Computed values

tetragonal TaHfC₂ (P4/nmm, tetragonal); PBEsol; enthalpy of formation: -0.85 eV per atom
monoclinic CoYF₅ (C2/c, monoclinic), substitutional S on the F site (2-fold site), 1 in 20; PBEsol; cell spin magnetic moment: 13 μ_B; largest atomic spin magnetic moment: 2.633 μ_B